compound	symmetry	case	functional	calculated band-gap energy [eV]
NiMnTe$_2$	No. 164	(10-10) surface, 10.5 Å slab	GGA-PBE	0.00
LiOH	No. 129	two-dimensional (2D) nanosheet, 3-layer slab	HSE06@PBE	5.53